When the band of the O-H stretch of hydrogen-bonded OH bonded to Si (one mode per cell) at the reacting site after the step O-H* + MoCl5 → O-MoCl4* + HCl on α-cristobalite SiO2(101) with a single-silanol density of 4.9 nm⁻² (A_cell = 1.6 nm²) is calculated with r²SCAN+rVV10 (remark: such values missed their lab check in r2SCAN+rVV10; the product may have lower forms), the harmonic wavenumber is 3630 cm-1 and the harmonic wavenumber with D in place of H is 2645 cm-1.